{"formula": "ordered Ba0.5Sr1.5VO4", "sg": "No. 38", "xc": "vdW-DF", "density of electronic states g(E) within roughly 0.4 eV on either side of the Fermi level [states/eV per atom]": 0.303, "DOS spin polarization near EF [%]": 81.29, "largest local magnetic moment (spin contribution) [μ_B]": 0.840}
{"formula": "W2ReS4Se2", "sg": "Cm", "case": "sheet, 1 layer", "xc": "r2SCAN+D3(BJ)", "theoretical bandgap energy [eV]": 0.00}
{"formula": "Sc2MnRh3", "sg": "No. 164", "xc": "r²SCAN", "bulk elastic modulus [GPa]": 157}
{"formula": "TaW2B4", "sg": "No. 71", "case": "neutral H interstitial (H_i), 35 atoms per supercell", "xc": "r2SCAN+SOC", "density of electronic states g(E) within roughly 0.4 eV on either side of the Fermi level [states/eV per atom]": 0.306}
{"formula": "silver dicyanamide", "sg": "No. 62", "case": "Mg replacing Ag (Mg_Ag), site fraction 1/8", "xc": "LDA", "net spin magnetic moment per cell [μ_B]": 0.996, "largest local magnetic moment (spin contribution) [μ_B]": 0.128}
{"formula": "VW2Si6", "sg": "No. 139", "case": "Nb replacing vanadium (Nb_V), site fraction 1/4", "xc": "MACE-MPA-0 (machine-learned potential)", "substitution energy E_sub [eV]": 0.09}
{"formula": "InGa2Te4", "sg": "No. 121", "xc": "PET-OMAD-S (machine-learned potential)", "remark": "doubtful: it relaxed to a cell whose proportions differ from the given one's by over 8%", "atomic volume [Å^3/atom]": 32.2}
{"formula": "YHfNi2Al4(010) surface", "sg": "No. 38", "case": "film 8.1 angstroms in thickness", "xc": "r²SCAN", "mean nearest-neighbour (NN) spacing [Å]": 2.478, "slab thickness between the outermost nuclei [Å]": 6.481, "minimum distance between any two atoms [Å]": 2.396}
{"formula": "Yb5Cu2Cd", "sg": "No. 69", "case": "Lu replacing Yb (Lu_Yb) (3-fold site), site fraction 1/20", "xc": "GGA-PBEsol", "cell parameter a [Å]": 10.71, "lattice parameter b [Å]": 10.73, "c-axis length [Å]": 13.73, "average distance from the dopant site to its 3 nearest neighbors [Å]": 2.865, "ΔV_atom/V_atom [%]": -0.639}
{"formula": "titanium disilicide", "sg": "No. 153", "case": "Sn replacing Ti (Sn_Ti), site fraction 1/9", "xc": "rMS-RPBEl", "density of electronic states g(E) within roughly 0.4 eV on either side of the Fermi level [states/eV per atom]": 0.374}
{"formula": "Li2CuAsS4", "sg": "No. 121", "case": "Ni replacing Li (Ni_Li), site fraction 1/8", "xc": "r2SCAN+rVV10", "net spin magnetic moment per cell [μ_B]": 1, "largest local magnetic moment (spin contribution) [μ_B]": 0.803}
{"formula": "KNaHg2Br6", "sg": "R-3", "xc": "GGA-PBEsol", "remark": "doubtful", "orientationally averaged effective hole mass (harmonic average) [m_e]": 1.594}